Calculated properties

* single Cr adatom on the Pt(111) surface: r²SCAN+rVV10 shortest distance to an Pt atom at the transition state of the lowest-barrier hop 2.44 Å, transition-state height above the clean surface's topmost atom, for the lowest-barrier hop 1.92 Å, QTAIM (Bader) charge at the saddle point of the lowest-barrier hop 0.93 e, unsigned Hirshfeld spin moment of the adatom in the transition state for the easiest hop 4.02 μB
* anatase TiO$_2$ co-doped with 2 La and 1 W on Ti sites per 8 formula units, lowest arrangement found, stress-free, space group P1, the ideal anatase cell's axes a ≤ b, single domain at 0 K and fixed strain: GGA-PBEsol (remark: the same calculation in r2SCAN+rVV10 missed its lab check; the anatase cell is probably only metastable; the anatase cell is partly reconstructed) dielectric constant along a between fields of ±1 MV/cm 25.7, induced dipole moment per unit volume along a at 1 MV/cm (stiffer bias polarity) 2.19 μC cm⁻², energy storage density at 1 MV/cm along the a axis, in the stiffer sense 1.09 J/cm³, field-induced polarization along a at 1 MV/cm (softer sense) 2.20 μC cm⁻², energy storage density at 1 MV/cm along the a axis, in the softer sense 1.10 J/cm³
* Ru2Al3 (I4/mmm), antisite disorder, long-range order parameter 0.75, where 1 is ordered and 0 random, begun with parallel moments: LDA on PBEsol geometries (remark: relaxed without spin) average local moment magnitude 0.01 μB, max. abs. site magnetic moment 0.87 μB
* a-In-Ga-O (cation ratio In:Ga = 1:2), O atom (bonded to 2 In and 1 Ga at 1.86 to 2.35 Å), defect-free, quenched sample 4: r²SCAN with semicore states (remark: such values missed their lab check; a learned potential made the glass) C_Q(¹⁷O) 4.20 MHz
* polar-oriented GaN with Si$_3$N$_4$ overlayers, N atom (bonded to 1 H at 1.02 Å and 2 Si at 1.71 to 1.75 Å; 3.2 Å from the defect's centre; 2.2 Å into the amorphous Si3N4 from the interface at the N face (000-1) of GaN) at an N vacancy (charge +3; 5.3 Å into the amorphous Si3N4 from the interface at the N face (000-1) of GaN) in a stack: r²SCAN ΔSCF on HSE06 geometries (remark: atoms' shifts narrowly missed their lab check; one small model of the interface; includes a wider rearrangement of the stack; includes this model's interface dipole) N 1s binding energy shift referenced to the average in the interior of defect-free GaN 1.12 eV
* NH$_2$/NH-terminated β-Si$_3$N$_4$(10-10) (4.5 NH$_2$ nm⁻², 4.5 NH nm⁻²), gain peak (mostly the bend of NH bonded to two Si) in the infrared difference spectrum (after less before, reacting groups only, field normal to the surface, 20 cm-1 line width) of the step N-H* + SiMe3(NMe2) → N-SiMe3* + HNMe2, 1.3 nm² cell: r²SCAN+rVV10 (remark: such values missed their lab check in r2SCAN+rVV10; the product may have lower forms) vibrational frequency in the harmonic approximation 1280 cm-1
* gaseous AlMe2(hmds), name: (bis(trimethylsilyl)amido)dimethylaluminium: G0W0@ωB97X-D3(BJ)//ωB97X-D3(BJ) (remark: not checked against measurements) vertical ionization energy from occupied level 8 (counted from the HOMO, degenerate levels as one) 13.5 eV, vertical ionization energy from occupied level 9 (counted from the HOMO, degenerate levels as one) 13.8 eV, vertical ionization energy from occupied level 10 (counted from the HOMO, degenerate levels as one) 14.2 eV, vertical ionization energy from occupied level 11 (counted from the HOMO, degenerate levels as one) 14.6 eV, vertical ionization energy from occupied level 12 (counted from the HOMO, degenerate levels as one) 15.2 eV, vertical ionization energy from occupied level 13 (counted from the HOMO, degenerate levels as one) 16.4 eV
* diamond-cubic germanium, fluorine–bismuth defect pair (F$_{i}$–Bi$_{Ge}$), at the measured lattice, charge 0, C3v symmetry, atom: the defect's F, with 1 Ge as neighbours: r²SCAN (remark: the cell may be too small; may depend on the cell's size and k-points) on-site force constant along the stiffest axis (all other atoms fixed) 8.26 eV/Å², intermediate principal value of the onsite force-constant tensor Φ$_{ii}$ (all other atoms clamped) 3.80 eV/Å², smallest eigenvalue of the on-site force-constant matrix with all other atoms held fixed 3.79 eV/Å²
* YAl3N4 (Cm), Re on Al's site, an ordered alloy, on the 2a site with 4 N neighbours at a mean 1.96 Å: HSE (remark: a charge may not be stable) ZPL position for hole capture by a center of charge +1 2.23 eV, d$_{FC}$ (hole capture, initial charge state +1) 1.13 eV, mean energy of the phonons coupled to hole capture by a centre of charge +1 54 meV, lower bound to the Huang-Rhys S factor for hole capture at a centre in charge state +1 21.0, classical NMP hole-capture barrier (initial charge state +1) 0.27 eV, luminescence peak if a centre of charge +1 captures a hole radiatively 1.10 eV
* clean (110)-oriented GaAs surface, Cl atom (bonded to Ta; one of 5 alike) of intact adsorbed TaCl5, coverage 0.74 per nm²: r²SCAN on r²SCAN+rVV10 geometries (remark: less sure, as electrons probably drifted into a level that the hole pulls down) Q$_{Bader}$ of Cl (final state, incl. core-hole charge) 0.07 e, ΔN$_{Bader}$ of the adsorbate (core-hole state minus ground state, overestimates charge transfer) 0.35
* hydroxylated (111) surface of bixbyite-type In$_2$O$_3$ with a bridging OH coverage of 3.4 nm⁻², N atom (in C12H33HfN4; bonded to 2 C and Hf; N-C 1.47 Å, N-Hf 2.11 Å) of reacted Hf(NEtMe)4 (turned into C12H33HfN4 (with H from the slab, on O)), coverage 0.56 per nm²: r²SCAN ΔSCF on r²SCAN+rVV10 geometries (remark: not checked against measurements; other products may be lower) nitrogen 1s core-level shift (CLS) from the N site with 2 C and one Hf as nearest neighbours in an isolated Hf(NEtMe)4 molecule -0.18 eV, N 1s initial-state shift vs. N bonded to 2 C and Hf in TEMAHf vapor 0.99 eV, final-state contribution to the N 1s core-level shift relative to N bonded to 2 C and Hf in gas-phase Hf(NEtMe)4 -1.17 eV
* V_As + 2H defect close to the interface of Al$_2$O$_3$ on In$_{0.5}$Ga$_{0.5}$As(001) with cation termination, 2.0 Å into the In0.5Ga0.5As from interface 1, the upper cation-terminated (001) face of In0.5Ga0.5As against Al2O3: r²SCAN (remark: one site in one model; a metastable level in HSE06; the passivant doesn't stay bonded at the defect; includes a wider rearrangement of the stack; its depth differs with its charge; the same calculation in HSE06 missed its lab check) (+3/+2) charge transition level above the VBM of In$_{0.5}$Ga$_{0.5}$As 0.18 eV
* Rh(100) + 20.9 F/nm² (adsorbed on the bare surface), 1.15 nm² cell: r²SCAN+rVV10 (remark: a rebuilt layer, which a real surface needn't reach; its electronic state is in doubt; r2SCAN+rVV10's magnetism here may be an artefact) initial mean Bader charge of surface Rh later bonded to 2 added F -0.04 e, ⟨q$_{Bader}$⟩ after modification, surface Rh coordinated by 2 added F 0.48 e, initial mean bond distance to back-bonded Rh neighbors, intact bonds, for surface Rh that takes up 2 added F 2.648 Å, mean bond distance from surface Rh carrying 2 added F to its back-bonded Rh neighbors, intact bonds, after modification 2.686 Å
* HCO on C$_6$H$_6$-precovered Mo(110) (1.7 C$_6$H$_6$/nm²), 1.75 nm² cell: RPBE//rev-vdW-DF2 (remark: the same calculation in rev-vdW-DF2 missed its lab check on clean surfaces) formation energy (gas-phase references: CH$_4$, H$_2$O, H$_2$) 1.02 eV
* hydroxylated α-Al2O3(1-102), with 4.1 terminal OH and 4.1 bridging OH per nm², surface Al atom (bonded to 5 O, and to S of the adsorbate; 1.6 Å below the adsorbate-free surface's top heavy atom) beside reacted H2S (split into SH (on Al) and H (on O)), coverage 0.82 per nm²: r²SCAN ΔSCF on r²SCAN+rVV10 geometries (remark: its lab check passed, but had no case like this; other products may be lower) Al 2p3/2 BE shift from the substrate signal 0.21 eV, initial-state component of the Al 2p3/2 binding energy shift with respect to the substrate line 0.25 eV, final-state (screening) contribution to the Al 2p3/2 binding energy shift from the substrate line -0.04 eV
* hydrogen interstitial close to the amorphous HfO$_2$/amorphous Al$_2$O$_3$ interface, 5.8 Å into the amorphous HfO2 from interface 1, bonded to 1 O at charge +1, bonded to 3 Hf at charge -1: r²SCAN (remark: one site in one model; the H stays a proton, with its electrons on the stack's own atoms; its depth differs with its charge; the same calculation in HSE06 missed its lab check) U_eff (q = 0) -1.42 eV
* cation-codoped polar orthorhombic Hf$_{0.5}$Zr$_{0.5}$O$_2$ containing La (12.5% of cation sites) and Mo (6.25% of cation sites), stress-free, one quasi-random Hf13Zr13La4Mo2O64 cell: DFT-LDA one third of the trace of the static dielectric tensor at fixed strain 29.7, ε$_{11}$^S (static, a = long axis) 22.2, κ along b (static, fixed strain) 33.6, ε$_c$ at fixed strain (static, polar axis) 33.3
* a shorted capacitor of polar (Pca21) Hf0.5Zr0.5O2 (001) between W(110) electrodes, 8 cation planes thick, ordered alloy, bcc W strained to fit the film, abrupt single-domain model, polarization counted from cubic fluorite, polarized from bottom to top, with one added O atom between cation planes 1 and 2 from the bottom, one per 79 Å², neutral cell, planes counted from the interface that the polarization points away from: r²SCAN+rVV10 (remark: not checked against measurements) DOS(E$_F$) of cation plane 7 0.0090 per eV per cation, DOS(E$_F$) of cation plane 8 0.21 per eV per cation
* barium and tungsten co-doped Hf$_{0.5}$Zr$_{0.5}$O$_2$, monoclinic P21/c polymorph, 3.12% and 3.12% of cation sites respectively, stress-free, one quasi-random Hf15Zr15BaWO64 cell: r²SCAN+rVV10 (remark: not checked against measurements) energy relative to the polar o-phase (Pca2_1) -26.9 meV per formula unit
* wurtzite gallium mononitride (P6$_3$mc), indium–iron defect pair (InGa–FeGa), charge +1, spin 2, about Cs symmetry, nucleus: Fe with 4 N at 1.89 to 1.94 Å, part of the defect and with the most spin: PBEsol on HSE06 geometries Voronoi spin population of the atom 3.233 electrons
* zircon-type hafnium(IV) silicate, cobalt dopant on a hafnium site (CoHf), in its lowest form at each charge: r²SCAN (remark: not checked against measurements) (-1/-2) double acceptor level above the valence band 2.13 eV, pressure coefficient of ε(-1/-2) − E$_V$ 35 meV/GPa, pressure derivative of the (-1/-2) level depth below the conduction-band minimum -11 meV/GPa
* a-In–Ga–Zn–O with cation ratio In:Ga:Zn = 3:1:1, O atom (bonded to 2 In and 1 Ga; 2.63 Å from the defect) at an O vacancy holding two H (charge 0; as two H on metals; the missing O was bonded to 3 In and 1 Zn; nearest metals In at 2.1 Å, In at 2.1 Å, Zn at 2.3 Å, In at 2.5 Å and Zn at 2.9 Å): LAK on r²SCAN geometries (remark: such values missed their lab check; a learned potential made the glass; the sign means little, as η is near 1) C_Q(¹⁷O) 4.16 MHz
* diamond (carbon), tin–vacancy pair (VC–SnC), charge +1, spin 1/2, about C2h symmetry, nucleus: C with 4 C at 1.54 to 1.55 Å, 2.41 Å from the atom with the most spin, mean of 2 alike: HSE smallest-magnitude principal value of the ¹³C hyperfine tensor 9.63 MHz, ¹³C hyperfine tensor eigenvalue with the second-largest absolute value 9.80 MHz, principal ¹³C hyperfine coupling constant of largest magnitude 17.4 MHz, core spin-polarisation contribution to the ¹³C Fermi contact term -2.50 MHz
* orthorhombic (Pca2_1) Hf$_{0.5}$Zr$_{0.5}$O$_2$(001) ferroelectric capacitor with O-terminated RuO$_2$(100) electrodes at zero bias, 8 cation planes thick, ordered alloy, rutile RuO2 strained to fit the film, abrupt single-domain model, polarization counted from cubic fluorite, with 1/2 N added for each outermost cation at its top interface, polarized away from the top interface, at the interface that the polarization points away from: r²SCAN+rVV10 (remark: not checked against measurements; the film reconstructed here) areal number density of film Hf to electrode Ru contacts 6.3 per nm², shortest Hf(film)–Ru(electrode) distance 3.17 Å, average Hf–Ru contact length (Hf in the film, Ru in the electrode) 3.45 Å